Simulation summary

hybrid DFT (HSE06) run on delta′-dititanium nitride, uniaxially strained by +2.4% along [001] finished: computed bandgap = 0.00 eV
DFT (PBEsol) run on Au₃Pd₇ (C2/m, #12) finished: incompressibility = 195 GPa
r2SCAN+D3(BJ) run on Ga₂SSe₂ (P3̄m1, #164) finished: average volume per atom = 21.1 Å³/atom
hybrid DFT (HSE06) run on P₄N₆O (Pnnm, #58) finished: computed bandgap = 6.04 eV
DFT (PBEsol) run on K₂Sn₂O₅ (C2/m, #12) finished: formation energy per atom = -1.60 eV per atom
DFT (r2SCAN) run on ZrTaSi (I4/mmm, #139) finished: average volume per atom = 18.2 Å³/atom
DFT (PBEsol) run on SrAgGa₃ (I4mm, #107) finished: ρ_calc = 6.446 g/cm^3, ⟨d_NN⟩ = 2.739 Å, lattice parameter a = 4.313 Å, unit-cell parameter c = 11.21 Å, average nearest-neighbor distance at the 16-coordinate Sr site = 3.423 Å
hybrid DFT (HSE06) run on Ta7Ru (I4/mmm) finished: formation energy per atom = -0.19 eV per atom
LAK run on Cr₃Al (Pm3̄n, #223) finished: formation energy per atom = 0.36 eV per atom
r2SCAN+D3(BJ) run on C8H32N4O16P4 (I-4), at 1 GPa (remark: without LO-TO splitting) finished: highest phonon wavenumber at q = 0 (without LO–TO splitting) = 3425 1/cm
DFT (PBEsol) run on HfTi₂S₄Se₂ (P3̄m1, #164) (remark: doubtful: it includes the strain energy of another functional's geometry) finished: formation energy per atom = -1.36 eV per atom
v2-sregTM run on Mo2RuCo (P4/mmm) finished: density of states within about 0.2 eV of the Fermi energy = 0.863 states/eV per atom, mean Fermi velocity ⟨v_F⟩ = 5.100 10⁵ m/s
SevenNet-0 (machine-learned potential) run on Sc6Sn2C (P-3m1) finished: lowest optical-branch frequency at the BZ center (negative for an imaginary mode) = 62.49 1/cm
MS2 run on SrAg2F8 (I422) (remark: doubtful: it includes the strain energy of another functional's geometry) finished: formation energy per atom = -1.80 eV per atom
GW (G0W0 from r2SCAN) run on In₂Ga₂Te₃S₃ (Cm, #8) finished: computed bandgap = 1.16 eV
SevenNet-0 (machine-learned potential) run on ScAgSe₂ (P4̄2₁m, #113) finished: incompressibility = 55 GPa